## VSSe [P-6m2], biaxial ε_∥ = +2%, (0001) plane
r²SCAN+rVV10 results
average DOS within approximately ±0.2 eV of the Fermi level: 0.211 states/eV per atom
spin polarization near the Fermi level: 0.46 %
maximum atom-resolved spin moment: 1.094 Bohr magnetons

## Si3CGe2 [P3m1], +2% biaxial strain in the (0001) plane
MACE-MPA-0 (machine-learned potential) results
strain-induced change in total energy: 5.549 meV atom⁻¹
half-trace of the in-plane stress tensor (compression negative): 2.478 GPa

## In2GaAl3Sb3As3 [Cm]
SevenNet-l3i5 (machine-learned potential) results
lowest optical phonon frequency at Γ (imaginary shown as negative): 50.51 cm^-1

## LiFeP [P4/nmm]
rSCAN results
average DOS within approximately ±0.2 eV of the Fermi level: 0.480 states/eV per atom